Computed values

| crystal | symmetry | functional | remark | result |
|---|---|---|---|---|
| tetragonal BaGeWN4 | #82 | hybrid DFT (HSE06) | - | theoretical band gap 3.66 eV |
| cubic HoNi4Cd | #216 | DFT (r2SCAN) | 4f moments left out | magnetic moment per atom 0.12 μ_B/atom |
| Mn2Ni4InSn | R-3m | DFT (PBE) | - | crystallographic density Dx 8.63 g/cm³; energy above the convex hull of competing phases 71 meV/atom; cohesive energy per atom 4.15 eV/atom; density of states at the Fermi energy 0.58 per eV per atom |
| monoclinic Pd2IBrCl2 | #7 | r2SCAN+rVV10 | - | theoretical monolayer Eg,dir − Eg 0.07 eV; isolated-layer ionization energy IE (work function if metallic) 6.18 eV; vacuum level offset ΔE_vac between the two sides of an isolated layer 1.04 eV; theoretical Eg(monolayer) − Eg(bulk) 0.48 eV; total magnetic moment per area of an isolated single layer 0 μB per nm² |
| orthorhombic Ca4Pt4CuAg | #47 | DFT (r2SCAN) | - | magnetic moment per atom 0.00 μ_B/atom |
| trigonal Hf2TeS3 | #156 | DFT (r2SCAN) | - | average volume per atom 25.7 Å³ per atom |
| tetragonal NaLi2PO4 | #121 | hybrid DFT (HSE06) | - | formation energy -2.43 eV/atom |
| monoclinic thorium oxyfluoride (ThOF2) | #12 | DFT (r2SCAN) | - | average volume per atom 13.8 Å³ per atom |